{"compound": "Y3Pd4(14-50) surface", "space_group": "R-3", "method": "RPBE", "ΔE_H (RPBE) [eV]": -0.393, "ΔE_ads(CO) at the RPBE level [eV]": -0.83, "RPBE adsorption energy difference ΔE_H − ΔE_CO [eV]": 0.43}
{"compound": "Pt3Sn2(110) surface", "space_group": "Cmcm", "method": "RPBE", "ΔE_H (RPBE) [eV]": -0.16, "ΔE_S (RPBE) [eV]": -0.322, "RPBE adsorption energy difference E_ads(H) − E_ads(S) [eV]": 0.16}
{"compound": "Fe2AlB2 MAB phase(111) surface", "method": "RPBE", "ΔE_H (RPBE) [eV]": -0.34, "ΔE_ads(OH) at the RPBE level [eV]": -0.39, "RPBE adsorption energy difference ΔE_H − ΔE_OH [eV]": 0.04}
{"compound": "TiVO3", "space_group": "R3c", "system": "(11-20) surface", "method": "RPBE", "ΔE_H (RPBE) [eV]": -0.41}
{"compound": "Ni2FeO4(310) surface", "space_group": "Fd-3m", "method": "RPBE", "ΔE_H (RPBE) [eV]": -1.20, "ΔE_Cl (RPBE) [eV]": -0.41, "RPBE adsorption energy difference E_ads(H) − E_ads(Cl) [eV]": -0.78}
{"compound": "Mg6AgGa3", "space_group": "P21/m", "system": "(010) surface", "method": "RPBE", "ΔE_H (RPBE) [eV]": -0.13}
{"compound": "Ni3RuSi2(102) surface", "space_group": "Pmc2_1", "method": "RPBE", "ΔE_H (RPBE) [eV]": -0.57}
{"compound": "ThFe2SiC(112) surface", "space_group": "Cmcm", "method": "RPBE", "ΔE_H (RPBE) [eV]": -0.93}
{"compound": "ZrTaN", "space_group": "P4/nmm", "system": "(001) surface, slab: large", "method": "RPBE", "ΔE_H (RPBE) [eV]": 0.27, "ΔE_N (RPBE) [eV]": 1.29, "RPBE adsorption energy difference E_ads(H) − E_ads(N) [eV]": -1.016}
{"compound": "Sc3AsS(013) surface", "space_group": "Pnma", "method": "RPBE", "ΔE_H (RPBE) [eV]": -1.17, "ΔE_ads(OH) at the RPBE level [eV]": -2.52, "RPBE adsorption energy difference ΔE_H − ΔE_OH [eV]": 1.34}
{"compound": "IrCu(001) surface", "space_group": "P4/nmm", "method": "RPBE", "ΔE_H (RPBE) [eV]": 0.04, "ΔE_ads(CO) at the RPBE level [eV]": -0.899, "RPBE adsorption energy difference ΔE_H − ΔE_CO [eV]": 0.94}
{"compound": "YZr3N4(100) surface", "space_group": "Pm-3m", "method": "RPBE", "ΔE_H (RPBE) [eV]": -0.32, "ΔE_ads(OH) at the RPBE level [eV]": -1.50, "RPBE adsorption energy difference ΔE_H − ΔE_OH [eV]": 1.18}